{"formula": "tetragonal CdGa2PbAs4", "sg": "I-42m", "xc": "PBEsol", "bulk modulus B [GPa]": 59}
{"formula": "YbNi2As2", "sg": "I4/mmm", "xc": "LDA", "remark": "4f levels left out", "calculated Eg [eV]": 0.00}
{"formula": "tetragonal Ce2Ni4InSi3", "sg": "P-4m2", "xc": "r2SCAN", "R at 589 nm [%]": 51.34, "refractive index at a wavelength of 589 nm": 2.450, "589 nm extinction coefficient": 2.870, "refractive index at a wavelength of 193 nm": 1.828, "193 nm extinction coefficient": 2.179}
{"formula": "monoclinic KHCl2", "sg": "P2_1/m", "case": "on the lattice of TlHCl2", "xc": "rev-vdW-DF2", "calculated Eg [eV]": 5.12}